Computed values

reaction Ti(CH3CH(CH3)O)4* → Ti(CH3CH(CH3)O)3(CH3C(CH3)O)* + H* on Al-terminated Al3Ti(110) precovered with 5.9 CH3 per nm², lateral cell area: 1.87 nm² by harmonic transition-state theory on optB88-vdW//rev-vdW-DF2 (remark: the same calculation in rev-vdW-DF2 missed its lab check on clean surfaces' barriers; the barrier may be too low, as DFT didn't follow the whole path; may be too fast, as any rise to the separated fragments isn't counted) -> log10(reaction probability per collision from the gas) at 300 °C, site blocking by the layer ignored -18.6
gas-phase electron-impact dissociative ionization e + Co(CO)2(NO)(OH2) → Co(CO)2(NO)⁺ + H2O + 2e by r2SCAN-D4//ωB97X-D3(BJ) (remark: not checked against measurements) -> thermochemical threshold Eth(0 K) 8.71 eV
β-silicon nitride [No. 176], V_N, N sublattice position coordinated by 3 Si atoms, mean separation 1.74 Å, total spin magnetization 1 μB (charge state -2), 0 μB (charge state -3) by DFT (r2SCAN) (remark: this method missed its lab check) -> ε(3−/2−) − Ev 4.81 eV, Ec − ε(3−/2−) 0.17 eV
hydroxylated wurtzite ZnO(0001), with 5.6 bridging OH per nm², O atom (in C2H5O3Zn; bonded to 2 O) of the adsorbed product of the step O-ZnEt* + O3 → O-Zn(OOOEt)* (earlier: ZnEt2 binds at O-H and loses Et as C2H6), coverage 0.92 per nm² by r2SCAN ΔSCF on r2SCAN+rVV10 geometries (remark: not checked against measurements; the slab has an unscreened polarization field; the product may have lower forms; less sure, as electrons probably drifted into a level that the hole pulls down) -> core-level O 1s binding-energy shift (relative to O bonded to 2 O in gaseous O3) -10.12 eV, final-state (screening) part of the O 1s shift (relative to O bonded to 2 O in gaseous O3) -2.88 eV
amorphous In-Ga-Zn oxide (In:Ga:Zn = 1:1:2), O atom (bonded to 2 In, 1 Ga and 1 Zn at 2.00 to 2.28 Å), defect-free, quenched sample 6 by DFT (r2SCAN) (remark: such values missed their lab check; a learned potential made the glass) -> C_Q(¹⁷O) 2.35 MHz, electric field gradient asymmetry parameter 0.29
gaseous RuF5, name: ruthenium pentafluoride by ωB97M-V without VV10//ωB97X-D3(BJ) (remark: not checked against measurements) -> isotropic static electronic polarizability 6.86 Å3
gaseous ScH(OMe)2, name: hydridodimethoxoscandium by ωB97M-V without VV10//ωB97X-D3(BJ) -> electric dipole moment 2.75 D
a-HfO2 with an OH site density of 6.7 sites/nm², reaction OH* + FC6H4NH2 → C6H5FN* + H2O, supercell area 1.19 nm², p_gas = 10 Pa by transition-state theory on optB88-vdW//r2SCAN+rVV10 (remark: r2SCAN+rVV10 missed its lab check on sticking probabilities; a lower path may exist; one patch of a glass that a learned potential made) -> activation energy of the reaction from the adsorbed state, from the local Arrhenius slope at 250 °C 0.93 eV, lg(k/s⁻¹) for the reaction starting from the adsorbed state, 250 °C 4.2, decadic logarithm of the reaction probability per incident molecule at 250 °C -6.0
quartz (silica) [No. 154], Hf_Si-H_i, charge 0, spin 1/2, about C1 symmetry, nucleus: O with 2 Si at 1.61 Å, 2.46 Å from the atom with the most spin by hybrid DFT (HSE06) (remark: this charge is never the stable one) -> Np↑ − Np↓ in the atom's PAW sphere 0.012 electrons
NMe3 adsorbed on bare Mo(110), adsorbed as the whole molecule, 0.89 per square nanometre by r2SCAN+rVV10 (remark: this method missed its lab check) -> adsorption energy, negative when adsorption is favourable -1.35 eV
initially bare ZrO2(-111) (monoclinic phase) + 5.3 HBr/nm² adsorbed, removal of one surface atom as H2O(g), A = 1.33 nm² per surface cell by rev-vdW-DF2//r2SCAN+rVV10 (remark: not checked against measurements; a rebuilt layer, which a real surface needn't reach; an upper bound) -> removal energy at the easiest site found, with any ligands taken from the surface 1.25 eV
Pt(MeCp)Me3 adsorbed on bare InP(110), coverage 0.68 per nm², intact by ωB97M-V//r2SCAN+rVV10 (remark: the same calculation in r2SCAN+rVV10 missed its lab check; partly dissociated, with a bond stretched by over 18%) -> adsorption energy, negative when adsorption is favourable -1.20 eV